Relaxed structures from a DFT study of Mg on Si's site at the C core of the basal 30° Shockley partial in SiC (P63mc)

They can include metastable forms and reference structures, such as a clean host or a free molecule. Learned potentials proposed many of the starting structures, and made any amorphous part.

The defect in the dipole's cell (C448MgSi447), relaxed in r2SCAN:
896
Lattice="19.1785 -20.1684 -0.681 18.2296 20.1684 0.7312 0 0 12.3107" pbc="T T T"
C 20.708 -0.309 0.018
Si 11.87 0.264 0.048
Si 17.147 0.312 0.036
Si 20.817 -2.199 0.138
C 15.398 -0.329 0.09
C 17.265 -17.961 0.185
Si 20.832 -17.334 0.192
C 20.884 -15.447 0.247
C 20.898 -5.35 0.245
Si 19.105 -4.73 0.231
C 19.053 -2.832 0.162
C 24.433 -2.799 0.191
Si 15.493 -2.219 0.195
Si 26.206 -2.143 0.205
C 15.546 -15.436 0.279
Si 19.111 -14.809 0.255
C 19.134 -12.914 0.288
C 24.508 -12.927 0.32
Si 15.583 -12.287 0.319
Si 20.917 -12.284 0.291
C 15.589 -10.403 0.322
C 20.928 -10.394 0.304
Si 17.37 -9.773 0.299
Si 22.712 -9.766 0.325
C 17.36 -7.878 0.284
C 22.706 -7.86 0.32
Si 15.582 -7.261 0.298
Si 20.916 -7.246 0.285
C 15.562 -5.374 0.272
Si 13.783 -4.756 0.312
Si 24.472 -4.7 0.282
C 13.743 -2.862 0.277
Si 10.25 -2.318 0.337
C 13.798 -12.903 0.36
C 10.253 -10.39 0.426
C 26.292 -10.404 0.388
Si 12.035 -9.772 0.374
C 12.03 -7.891 0.355
Si 10.252 -7.284 0.417
Si 26.283 -7.217 0.394
C 10.248 -5.413 0.421
C 26.281 -5.3 0.361
Si 28.072 -9.771 0.452
C 28.069 -7.856 0.477
Si 8.479 -4.784 0.495
Si 29.896 -4.702 0.539
C 8.486 -2.907 0.535
C 31.673 -5.35 0.593
C 29.937 -2.8 0.595
Si 4.997 -2.221 0.649
Si 8.667 0.248 0.592
C 3.219 -2.847 0.664
Si 31.753 -2.194 0.682
C 5.072 -0.329 0.747
C 31.875 -0.299 0.826
Si 3.323 0.313 0.775
Si 35.418 0.32 0.83
Si 30.144 0.347 0.898
C 3.424 2.201 0.872
Si 7.05 2.788 0.938
C 8.849 2.114 0.99
C 30.199 2.242 1.018
Si 33.74 2.847 0.954
C 7.093 4.684 0.997
Si 5.303 5.339 0.964
Si 7.117 7.858 1.044
Si 28.481 2.976 1.14
Si 10.702 5.295 1.124
Si 32.017 5.378 1.064
C 10.701 7.211 1.127
C 28.485 4.827 1.161
Si 26.707 5.425 1.242
C 26.702 7.299 1.232
Si 12.478 7.851 1.208
Si 28.481 7.908 1.171
C 12.469 9.753 1.217
Si 24.925 10.401 1.228
C 24.928 12.281 1.223
Si 12.474 12.92 1.246
C 24.999 2.254 1.322
C 12.502 4.683 1.261
C 23.182 4.754 1.326
Si 16.079 5.349 1.33
Si 21.402 5.375 1.346
C 16.055 7.246 1.285
C 21.383 7.265 1.311
Si 17.829 7.876 1.306
Si 23.151 7.899 1.286
C 17.819 9.765 1.293
C 23.148 9.777 1.266
Si 14.251 10.388 1.262
Si 19.597 10.399 1.293
C 14.255 12.29 1.281
C 19.603 12.292 1.299
Si 17.828 12.914 1.307
Si 23.158 12.909 1.269
C 17.852 14.803 1.337
C 23.173 14.791 1.3
Si 16.081 15.436 1.335
Si 21.41 15.431 1.335
C 14.344 2.189 1.425
C 19.709 2.217 1.434
Si 12.526 2.785 1.356
Si 17.918 2.837 1.431
Si 23.222 2.869 1.378
C 17.868 4.726 1.362
C 16.129 17.33 1.394
Si 17.921 17.961 1.413
C 23.347 -0.295 1.538
Si 19.809 0.322 1.543
Si 25.072 0.357 1.451
C 17.997 19.853 1.49
C 18.063 -0.32 1.58
Si 14.454 0.298 1.603
C 19.926 -17.968 1.714
Si 18.164 -17.33 1.733
C 16.395 -2.844 1.734
C 21.732 -2.818 1.699
Si 18.151 -2.21 1.689
Si 23.5 -2.183 1.695
C 12.665 -0.352 1.696
C 18.209 -15.443 1.787
Si 16.444 -14.804 1.818
Si 21.788 -14.819 1.795
C 16.461 -12.913 1.848
C 21.819 -12.919 1.816
Si 18.245 -12.29 1.832
C 18.256 -10.4 1.838
Si 20.036 -9.764 1.841
C 14.691 -7.878 1.845
C 20.029 -7.866 1.824
Si 18.246 -7.253 1.817
C 18.226 -5.362 1.782
C 23.583 -5.332 1.822
Si 16.442 -4.739 1.794
Si 21.782 -4.716 1.777
C 27.207 -2.72 1.82
Si 12.829 -2.234 1.808
Si 12.915 -12.272 1.907
Si 23.608 -12.294 1.854
C 12.922 -10.396 1.903
C 23.61 -10.396 1.873
Si 14.701 -9.769 1.864
Si 25.393 -9.764 1.917
C 25.389 -7.848 1.922
Si 12.913 -7.265 1.882
Si 23.594 -7.234 1.865
C 12.893 -5.378 1.867
Si 11.114 -4.758 1.943
Si 27.191 -4.66 1.905
Si 9.363 -9.773 1.974
C 9.361 -7.899 1.961
Si 7.589 -7.275 2.022
Si 28.967 -7.228 2.032
C 7.597 -5.401 2.045
C 28.977 -5.318 2.048
C 11.067 -2.832 1.95
Si 5.838 -4.75 2.104
Si 7.665 -2.259 2.116
Si 29.051 -2.164 2.136
Si 32.582 -4.726 2.155
C 5.875 -2.857 2.162
C 32.63 -2.827 2.22
Si 2.347 -2.21 2.213
C 7.826 -0.368 2.195
Si 34.432 -2.204 2.26
C 2.417 -0.317 2.29
Si 0.663 0.315 2.311
Si 6.024 0.287 2.276
C 29.274 -0.293 2.442
C 34.518 -0.311 2.357
Si 32.767 0.329 2.39
Si 27.639 0.552 2.354
C 6.126 2.173 2.445
Si 4.342 2.819 2.429
C 32.843 2.217 2.487
C 4.394 4.712 2.488
Si 9.783 2.726 2.621
Si 31.097 2.866 2.556
C 9.796 4.644 2.627
C 31.119 4.749 2.608
Si 8.004 5.308 2.56
C 8.02 7.22 2.586
C 27.621 2.369 2.706
Si 29.369 5.422 2.69
C 29.366 7.295 2.7
Si 9.8 7.848 2.654
C 9.792 9.755 2.681
Si 11.572 10.39 2.746
Si 25.853 2.925 2.827
C 25.826 4.793 2.801
Si 13.398 5.328 2.801
Si 24.052 5.401 2.848
C 13.381 7.23 2.763
C 24.041 7.283 2.823
Si 15.157 7.865 2.812
Si 20.493 7.886 2.848
Si 25.814 7.906 2.778
C 15.146 9.758 2.807
C 20.486 9.77 2.83
C 25.813 9.778 2.759
Si 16.926 10.394 2.829
Si 22.261 10.404 2.81
C 11.572 12.3 2.771
C 16.933 12.29 2.841
C 22.267 12.29 2.811
Si 15.154 12.913 2.829
Si 20.495 12.915 2.839
C 11.61 2.135 2.898
C 22.36 2.231 2.938
C 15.195 4.713 2.87
C 20.529 4.737 2.897
Si 18.745 5.362 2.893
C 18.722 7.255 2.852
C 15.178 14.806 2.859
C 20.516 14.8 2.869
Si 18.749 15.435 2.886
C 18.793 17.327 2.942
C 26.064 -0.245 3.01
C 17.04 2.207 2.979
Si 15.241 2.824 2.953
Si 20.576 2.849 2.958
C 15.406 -0.333 3.134
C 20.708 -0.309 3.103
Si 17.152 0.311 3.093
Si 22.452 0.338 3.057
C 19.053 -2.829 3.242
Si 20.817 -2.199 3.219
C 17.265 -17.966 3.26
Si 20.831 -17.343 3.266
C 20.879 -15.462 3.315
Si 19.108 -14.815 3.336
C 15.562 -5.374 3.347
C 20.899 -5.343 3.321
Si 19.104 -4.727 3.311
C 13.743 -2.866 3.333
C 24.451 -2.784 3.265
Si 15.492 -2.222 3.26
Si 26.236 -2.124 3.285
Si 11.794 0.254 3.296
C 15.545 -15.438 3.354
C 13.786 -12.904 3.431
C 19.128 -12.919 3.365
C 24.526 -12.926 3.384
Si 15.566 -12.285 3.389
Si 20.906 -12.277 3.352
C 15.585 -10.401 3.394
C 20.927 -10.39 3.381
Si 12.036 -9.773 3.45
Si 17.37 -9.774 3.383
Si 22.71 -9.765 3.408
C 12.032 -7.892 3.433
C 17.357 -7.877 3.359
C 22.705 -7.857 3.401
Si 15.582 -7.262 3.375
Si 20.913 -7.237 3.363
C 26.285 -5.298 3.435
Si 13.783 -4.758 3.384
Si 24.479 -4.69 3.357
C 10.254 -10.389 3.504
C 26.294 -10.403 3.465
Si 28.073 -9.77 3.529
Si 10.253 -7.286 3.485
Si 26.286 -7.216 3.47
C 10.247 -5.416 3.491
C 28.071 -7.855 3.553
Si 8.476 -4.791 3.584
Si 29.895 -4.706 3.62
C 8.474 -2.918 3.645
Si 10.23 -2.317 3.597
C 31.673 -5.352 3.671
C 3.219 -2.846 3.735
C 29.937 -2.806 3.684
Si 4.999 -2.222 3.718
Si 31.752 -2.192 3.766
C 5.082 -0.33 3.791
Si 3.328 0.31 3.832
Si 8.595 0.261 3.841
C 31.865 -0.296 3.922
Si 35.422 0.318 3.908
C 3.427 2.196 3.946
Si 30.123 0.356 3.979
Si 7.038 2.8 4.024
Si 33.741 2.847 4.03
Si 5.303 5.339 4.045
C 8.815 2.136 4.086
C 30.209 2.24 4.103
C 7.088 4.692 4.076
Si 32.017 5.378 4.139
Si 7.128 7.861 4.12
C 10.22 -0.508 4.16
Si 28.489 2.937 4.218
C 28.484 4.802 4.245
Si 10.703 5.295 4.198
C 10.697 7.211 4.202
Si 28.483 7.909 4.249
C 12.507 4.688 4.331
Si 26.71 5.419 4.319
C 26.705 7.295 4.31
Si 12.476 7.851 4.285
C 12.468 9.753 4.294
C 23.149 9.777 4.344
Si 14.25 10.388 4.339
Si 24.925 10.402 4.305
C 24.928 12.282 4.299
Si 12.474 12.919 4.324
Si 23.158 12.91 4.345
C 25.003 2.266 4.398
Si 12.539 2.795 4.427
C 17.866 4.725 4.44
C 23.183 4.755 4.403
Si 16.077 5.348 4.408
Si 21.403 5.376 4.423
C 16.055 7.245 4.363
C 21.384 7.266 4.389
Si 17.828 7.876 4.384
Si 23.152 7.899 4.363
C 17.819 9.765 4.371
Si 19.597 10.399 4.371
C 14.255 12.29 4.358
C 19.603 12.292 4.377
Si 17.828 12.914 4.385
C 17.852 14.803 4.415
C 23.173 14.791 4.373
Si 16.082 15.436 4.413
Si 21.41 15.431 4.411
Si 25.119 0.383 4.509
C 14.36 2.191 4.497
C 19.706 2.217 4.512
Si 17.915 2.836 4.509
Si 23.222 2.871 4.453
C 16.131 17.331 4.472
Si 17.922 17.962 4.492
C 23.381 -0.287 4.608
Si 19.799 0.321 4.622
C 18 19.855 4.571
C 21.939 -12.999 4.701
C 18.045 -0.318 4.66
Si 14.538 0.297 4.665
C 19.931 -17.966 4.795
Si 18.165 -17.334 4.808
C 16.383 -2.838 4.813
C 21.739 -2.814 4.775
Si 18.144 -2.209 4.768
Si 23.51 -2.178 4.769
C 12.849 -0.367 4.752
C 18.204 -15.46 4.856
Si 16.444 -14.8 4.892
Si 21.8 -14.842 4.856
C 16.428 -12.91 4.904
Si 18.223 -12.301 4.922
Si 23.636 -12.285 4.934
C 18.256 -10.4 4.915
Si 14.708 -9.778 4.943
Si 20.043 -9.748 4.935
C 14.704 -7.893 4.924
C 20.018 -7.842 4.887
Si 18.244 -7.245 4.891
Si 23.602 -7.224 4.942
C 12.927 -5.418 4.944
C 18.218 -5.354 4.859
C 23.588 -5.324 4.894
Si 16.435 -4.735 4.872
Si 21.784 -4.716 4.856
C 27.198 -2.73 4.903
Si 12.874 -2.261 4.882
Si 12.92 -12.273 4.987
C 12.925 -10.397 4.982
C 23.615 -10.39 4.952
Si 25.393 -9.76 4.995
C 9.364 -7.891 5.04
C 25.394 -7.845 4.997
Si 12.931 -7.286 4.96
Si 11.155 -4.838 5.017
Si 27.188 -4.666 4.983
C 11.168 -3.009 5.02
Si 9.365 -9.769 5.052
Si 7.588 -7.277 5.101
Si 28.966 -7.231 5.111
C 7.589 -5.406 5.125
C 28.974 -5.322 5.126
Si 5.828 -4.756 5.183
Si 32.584 -4.727 5.232
C 5.843 -2.871 5.242
Si 7.603 -2.253 5.198
Si 29.024 -2.166 5.209
C 32.634 -2.83 5.297
Si 2.354 -2.21 5.291
Si 34.434 -2.204 5.338
C 7.617 -0.361 5.295
C 2.436 -0.317 5.368
C 34.524 -0.311 5.436
Si 0.674 0.317 5.391
Si 5.931 0.299 5.368
C 29.169 -0.268 5.486
Si 32.777 0.332 5.462
C 6.107 2.18 5.525
Si 4.338 2.821 5.511
C 32.848 2.219 5.567
Si 31.106 2.87 5.632
C 4.403 4.7 5.566
Si 8.006 5.308 5.638
Si 9.802 2.739 5.688
C 9.802 4.651 5.704
C 31.124 4.752 5.687
C 8.017 7.221 5.667
Si 9.798 7.847 5.733
C 27.595 2.361 5.783
Si 29.373 5.423 5.762
C 13.378 7.228 5.841
C 29.37 7.295 5.777
C 9.791 9.755 5.759
C 25.815 9.779 5.836
Si 11.571 10.39 5.824
C 11.572 12.299 5.849
C 10.246 -0.516 5.899
Si 25.831 2.934 5.909
C 25.823 4.796 5.881
Si 13.395 5.325 5.882
Si 24.049 5.404 5.926
C 18.723 7.255 5.929
C 24.041 7.284 5.9
Si 15.155 7.864 5.89
Si 20.493 7.886 5.925
Si 25.816 7.907 5.855
C 15.146 9.758 5.885
C 20.486 9.771 5.908
Si 16.926 10.393 5.907
Si 22.262 10.404 5.887
C 16.932 12.29 5.919
C 22.268 12.292 5.888
Si 15.154 12.913 5.907
Si 20.496 12.915 5.916
C 15.178 14.805 5.937
C 20.518 14.801 5.946
Si 27.616 0.552 6
C 11.641 2.153 5.958
C 22.362 2.232 6.013
Si 15.237 2.823 6.034
Si 20.576 2.849 6.034
C 15.192 4.713 5.95
C 20.529 4.737 5.974
Si 18.746 5.362 5.97
Si 18.75 15.435 5.963
C 18.797 17.328 6.02
C 25.992 -0.275 6.1
Si 22.459 0.339 6.126
C 17.038 2.207 6.061
C 15.397 -0.328 6.245
C 20.714 -0.308 6.174
Si 11.87 0.264 6.203
Si 17.146 0.312 6.191
C 17.267 -17.963 6.343
Si 20.834 -17.321 6.349
C 19.055 -2.829 6.317
C 24.441 -2.793 6.348
Si 20.819 -2.199 6.293
C 15.55 -15.434 6.436
C 20.883 -15.425 6.406
Si 19.079 -14.8 6.409
C 18.942 -12.988 6.433
C 17.362 -7.874 6.44
Si 20.919 -7.257 6.44
C 15.561 -5.373 6.427
C 20.898 -5.35 6.4
Si 19.106 -4.728 6.386
Si 24.474 -4.697 6.437
C 13.742 -2.862 6.432
Si 15.491 -2.218 6.35
Si 26.219 -2.155 6.37
C 13.795 -12.903 6.516
C 24.512 -12.933 6.478
Si 15.582 -12.29 6.476
Mg 20.903 -12.304 6.474
C 15.589 -10.404 6.478
C 26.292 -10.403 6.543
C 20.941 -10.221 6.45
Si 12.037 -9.774 6.53
Si 17.375 -9.774 6.456
Si 22.699 -9.742 6.484
C 12.032 -7.892 6.511
C 22.73 -7.83 6.476
Si 15.585 -7.261 6.454
Si 26.285 -7.218 6.549
C 26.282 -5.3 6.515
Si 13.782 -4.756 6.467
Si 10.25 -2.319 6.492
C 10.254 -10.391 6.582
Si 28.071 -9.772 6.608
C 28.07 -7.856 6.632
Si 10.254 -7.285 6.572
C 10.249 -5.414 6.576
C 31.672 -5.351 6.748
Si 8.479 -4.785 6.65
Si 29.894 -4.706 6.694
C 8.487 -2.908 6.69
Si 8.669 0.246 6.747
C 3.219 -2.847 6.819
C 29.935 -2.801 6.75
Si 4.998 -2.222 6.805
Si 31.753 -2.197 6.838
C 5.073 -0.33 6.903
Si 3.323 0.312 6.931
C 31.869 -0.299 6.982
Si 35.421 0.32 6.988
Si 30.147 0.359 7.046
C 3.424 2.198 7.028
C 8.852 2.111 7.146
Si 7.054 2.784 7.095
Si 33.745 2.849 7.111
Si 5.306 5.331 7.124
C 30.205 2.245 7.174
C 7.098 4.681 7.153
Si 32.021 5.379 7.22
Si 7.116 7.858 7.202
Si 28.493 2.971 7.299
C 28.484 4.818 7.318
Si 10.701 5.295 7.279
C 10.697 7.211 7.281
Si 28.485 7.908 7.327
C 12.502 4.683 7.416
Si 26.707 5.424 7.399
C 16.055 7.246 7.44
C 26.705 7.297 7.388
Si 12.476 7.851 7.363
Si 23.152 7.899 7.441
C 12.468 9.753 7.372
C 17.819 9.765 7.448
C 23.149 9.777 7.421
Si 14.25 10.388 7.417
Si 19.596 10.4 7.448
Si 24.925 10.401 7.383
C 14.254 12.29 7.436
C 24.928 12.28 7.378
Si 12.473 12.92 7.402
Si 23.158 12.909 7.425
C 24.994 2.26 7.479
Si 12.526 2.785 7.512
Si 23.214 2.872 7.534
C 17.867 4.727 7.517
C 23.181 4.756 7.481
Si 16.078 5.35 7.485
Si 21.401 5.376 7.501
C 21.383 7.266 7.467
Si 17.828 7.876 7.461
C 19.603 12.292 7.454
Si 17.828 12.914 7.463
C 17.852 14.803 7.493
C 23.173 14.791 7.455
Si 16.081 15.436 7.491
Si 21.41 15.431 7.491
Si 25.07 0.371 7.615
C 14.344 2.19 7.581
C 19.708 2.217 7.588
Si 17.917 2.838 7.586
C 16.13 17.331 7.551
Si 17.922 17.962 7.569
C 17.999 19.855 7.647
C 18.062 -0.32 7.734
C 23.353 -0.295 7.694
Si 19.807 0.322 7.696
Si 18.151 -2.21 7.844
Si 14.453 0.298 7.758
C 19.929 -17.962 7.872
Si 18.165 -17.332 7.894
C 18.222 -5.356 7.937
Si 16.441 -4.737 7.948
Si 21.781 -4.718 7.933
C 16.394 -2.843 7.889
C 21.734 -2.817 7.855
Si 23.502 -2.184 7.853
C 12.665 -0.352 7.851
C 18.207 -15.46 7.954
Si 16.448 -14.8 7.978
Si 21.815 -14.807 7.976
C 16.437 -12.912 8.025
Si 18.236 -12.304 7.971
Si 23.615 -12.305 8.035
C 18.26 -10.403 7.991
C 23.615 -10.395 8.027
Si 14.704 -9.772 8.02
Si 20.049 -9.754 7.975
C 14.693 -7.88 8.001
C 20.021 -7.845 7.997
Si 12.915 -7.266 8.038
Si 18.247 -7.247 7.975
Si 23.601 -7.224 8.018
C 12.893 -5.379 8.022
C 23.586 -5.323 7.981
C 27.201 -2.729 7.981
Si 12.829 -2.234 7.963
C 21.933 -12.992 8.149
Si 12.921 -12.274 8.067
C 12.924 -10.398 8.06
Si 9.363 -9.773 8.129
Si 25.39 -9.764 8.073
C 9.361 -7.899 8.117
C 25.393 -7.846 8.079
Si 11.114 -4.758 8.099
Si 27.188 -4.668 8.063
C 11.068 -2.832 8.106
Si 7.589 -7.275 8.177
Si 28.967 -7.229 8.189
C 7.597 -5.401 8.2
C 28.976 -5.319 8.203
Si 5.838 -4.75 8.26
Si 32.581 -4.725 8.311
C 5.876 -2.858 8.318
Si 7.666 -2.26 8.272
Si 29.037 -2.177 8.285
C 32.628 -2.826 8.376
Si 2.347 -2.209 8.369
Si 34.431 -2.204 8.416
C 7.829 -0.371 8.35
C 2.418 -0.317 8.447
Si 6.027 0.284 8.432
C 34.514 -0.31 8.514
Si 0.667 0.32 8.467
Si 32.762 0.332 8.547
C 29.227 -0.287 8.563
Si 27.61 0.55 8.647
C 6.131 2.166 8.601
C 32.843 2.218 8.644
Si 4.35 2.814 8.584
C 4.411 4.692 8.643
Si 31.1 2.869 8.717
Si 8.005 5.308 8.717
C 8.019 7.221 8.745
Si 9.783 2.726 8.777
C 9.797 4.644 8.783
C 31.122 4.751 8.766
Si 29.371 5.421 8.848
Si 9.798 7.847 8.81
C 9.792 9.755 8.837
C 27.606 2.36 8.855
C 13.379 7.23 8.917
C 29.37 7.294 8.857
Si 25.815 7.907 8.933
C 25.813 9.778 8.914
Si 11.571 10.39 8.901
C 11.572 12.3 8.926
Si 25.834 2.929 8.99
C 15.194 4.713 9.025
C 25.824 4.794 8.957
Si 13.397 5.328 8.957
Si 18.744 5.362 9.048
Si 24.049 5.402 9.004
C 18.722 7.256 9.007
C 24.041 7.283 8.978
Si 15.156 7.865 8.967
Si 20.492 7.886 9.003
C 15.146 9.759 8.962
C 20.486 9.771 8.986
Si 16.926 10.394 8.984
Si 22.261 10.404 8.965
C 16.932 12.29 8.997
C 22.267 12.29 8.966
Si 15.153 12.913 8.984
Si 20.495 12.915 8.994
C 15.177 14.807 9.014
C 20.516 14.8 9.024
Si 18.749 15.435 9.041
C 11.611 2.135 9.054
C 17.04 2.207 9.135
C 22.356 2.232 9.092
Si 15.24 2.824 9.108
Si 20.573 2.85 9.113
C 20.528 4.737 9.052
C 18.794 17.327 9.098
C 26.048 -0.253 9.176
Si 17.151 0.311 9.248
Si 22.443 0.338 9.212
C 15.406 -0.333 9.29
C 20.702 -0.309 9.254
C 17.264 -17.965 9.422
Si 20.834 -17.336 9.426
C 19.052 -2.83 9.397
C 24.448 -2.785 9.427
Si 15.492 -2.222 9.415
Si 20.815 -2.199 9.373
C 20.883 -15.46 9.487
C 15.546 -15.437 9.515
Si 19.115 -14.812 9.484
C 19.14 -12.918 9.516
Si 20.941 -12.299 9.522
C 20.933 -10.397 9.533
Si 17.373 -9.776 9.526
C 17.359 -7.878 9.517
Si 15.583 -7.262 9.531
Si 20.915 -7.239 9.52
C 15.562 -5.375 9.502
C 20.899 -5.344 9.482
Si 13.784 -4.758 9.539
Si 19.104 -4.728 9.464
Si 24.477 -4.692 9.517
C 13.744 -2.866 9.489
Si 26.232 -2.138 9.452
Si 11.794 0.254 9.452
C 13.791 -12.903 9.6
C 24.542 -12.922 9.569
Si 15.573 -12.286 9.558
C 15.588 -10.402 9.555
C 26.296 -10.402 9.621
Si 12.036 -9.773 9.605
Si 22.712 -9.767 9.553
C 12.032 -7.892 9.588
C 22.706 -7.857 9.551
Si 10.253 -7.286 9.64
Si 26.285 -7.218 9.626
C 10.247 -5.416 9.647
C 26.283 -5.3 9.594
C 10.254 -10.389 9.659
Si 28.073 -9.77 9.686
C 28.071 -7.855 9.71
Si 8.476 -4.79 9.74
C 31.671 -5.349 9.826
Si 29.892 -4.703 9.776
C 8.474 -2.918 9.801
C 29.929 -2.796 9.837
Si 10.229 -2.317 9.753
C 3.219 -2.846 9.891
Si 4.999 -2.222 9.874
Si 31.745 -2.191 9.92
C 5.082 -0.33 9.946
Si 3.329 0.311 9.988
Si 8.595 0.262 9.996
C 31.842 -0.294 10.069
Si 35.42 0.319 10.066
C 3.428 2.197 10.102
Si 30.097 0.365 10.153
C 8.816 2.136 10.242
Si 7.039 2.802 10.179
Si 33.742 2.848 10.189
C 7.09 4.692 10.234
Si 5.306 5.347 10.198
C 10.22 -0.508 10.316
C 30.198 2.245 10.255
Si 32.018 5.378 10.3
Si 7.13 7.859 10.286
Si 28.476 2.937 10.39
C 28.48 4.802 10.396
Si 10.703 5.296 10.354
C 10.697 7.211 10.358
Si 12.476 7.851 10.44
Si 28.483 7.91 10.405
C 12.468 9.753 10.45
C 12.507 4.688 10.487
Si 26.708 5.421 10.478
C 16.054 7.245 10.518
C 21.383 7.266 10.544
C 26.705 7.296 10.466
Si 17.828 7.876 10.539
Si 23.151 7.9 10.519
C 17.819 9.765 10.526
C 23.148 9.777 10.499
Si 14.25 10.389 10.495
Si 19.596 10.399 10.526
Si 24.925 10.402 10.46
C 14.254 12.291 10.514
C 19.603 12.292 10.532
C 24.928 12.282 10.455
Si 12.473 12.921 10.48
Si 17.828 12.914 10.541
Si 23.158 12.91 10.5
C 23.173 14.791 10.528
C 24.994 2.263 10.553
Si 12.539 2.795 10.583
Si 23.217 2.871 10.61
C 17.866 4.725 10.595
C 23.18 4.756 10.558
Si 16.077 5.348 10.563
Si 21.401 5.376 10.578
C 17.852 14.803 10.571
Si 16.081 15.436 10.568
Si 21.41 15.431 10.566
C 16.13 17.331 10.627
Si 17.922 17.963 10.646
Si 25.095 0.374 10.68
C 14.36 2.191 10.653
C 19.705 2.217 10.668
Si 17.915 2.836 10.665
C 17.999 19.856 10.725
C 18.044 -0.319 10.815
C 23.359 -0.287 10.754
Si 14.539 0.297 10.821
Si 19.797 0.321 10.776
C 21.735 -2.816 10.931
Si 18.144 -2.209 10.922
Si 23.502 -2.176 10.926
C 12.85 -0.367 10.908
C 19.929 -17.969 10.951
Si 18.167 -17.33 10.967
C 18.212 -15.443 11.023
Si 21.786 -14.808 11.028
Si 18.245 -7.255 11.049
C 18.223 -5.362 11.015
Si 16.437 -4.738 11.026
Si 21.783 -4.716 11.011
C 16.384 -2.841 10.968
Si 12.875 -2.261 11.037
Si 16.446 -14.804 11.052
C 16.464 -12.912 11.085
C 21.817 -12.913 11.089
Si 12.917 -12.272 11.145
Si 18.253 -12.292 11.056
Si 23.61 -12.297 11.087
C 12.924 -10.395 11.138
C 18.258 -10.401 11.069
C 23.612 -10.396 11.105
Si 14.707 -9.775 11.097
Si 20.04 -9.77 11.064
Si 25.393 -9.764 11.148
C 14.702 -7.892 11.08
C 20.029 -7.869 11.06
Si 12.93 -7.285 11.116
Si 23.595 -7.234 11.093
C 12.927 -5.418 11.1
C 23.584 -5.333 11.054
Si 27.188 -4.665 11.141
C 27.196 -2.733 11.059
Si 9.364 -9.769 11.207
C 9.363 -7.89 11.195
C 25.389 -7.848 11.155
Si 11.154 -4.837 11.173
C 11.168 -3.009 11.176
Si 7.588 -7.277 11.256
Si 28.967 -7.229 11.266
C 7.589 -5.406 11.28
C 28.974 -5.32 11.282
Si 5.828 -4.756 11.338
Si 32.583 -4.726 11.387
C 5.843 -2.871 11.397
C 32.632 -2.828 11.45
Si 7.602 -2.251 11.354
Si 2.354 -2.209 11.446
Si 29.019 -2.152 11.372
Si 34.432 -2.204 11.492
C 7.615 -0.358 11.45
C 2.436 -0.316 11.523
Si 0.673 0.315 11.545
Si 5.928 0.304 11.523
C 34.517 -0.311 11.587
Si 32.768 0.332 11.616
C 29.153 -0.261 11.653
C 6.102 2.188 11.68
C 32.842 2.218 11.72
Si 4.332 2.834 11.663
C 4.389 4.721 11.72
Si 9.802 2.739 11.844
Si 31.098 2.868 11.791
C 31.12 4.751 11.842
Si 8.007 5.309 11.794
C 8.026 7.221 11.828
C 27.587 2.373 11.932
C 9.803 4.651 11.86
Si 29.37 5.424 11.918
C 29.368 7.296 11.932
Si 9.802 7.847 11.891
C 9.793 9.755 11.915
C 25.819 4.799 12.035
Si 13.396 5.325 12.038
C 13.379 7.228 11.996
Si 15.156 7.864 12.045
Si 25.813 7.908 12.01
C 15.146 9.758 12.04
C 25.814 9.78 11.991
Si 11.572 10.39 11.979
Si 22.262 10.404 12.043
C 11.572 12.3 12.004
C 22.268 12.292 12.044
C 10.246 -0.516 12.055
C 11.641 2.153 12.113
Si 25.833 2.935 12.061
C 15.193 4.713 12.106
C 20.529 4.737 12.13
Si 18.745 5.362 12.125
Si 24.047 5.405 12.081
C 18.722 7.255 12.085
C 24.039 7.286 12.055
Si 20.493 7.886 12.081
C 20.486 9.771 12.063
Si 16.926 10.393 12.062
C 16.932 12.29 12.074
Si 15.154 12.913 12.062
Si 20.496 12.915 12.071
C 15.178 14.806 12.092
C 20.517 14.801 12.101
Si 18.75 15.435 12.118
C 25.948 -0.284 12.217
C 17.038 2.207 12.217
C 22.36 2.232 12.17
Si 15.237 2.823 12.189
Si 20.577 2.849 12.191
C 18.796 17.329 12.175
Si 22.453 0.338 12.281
Si 27.587 0.556 12.293
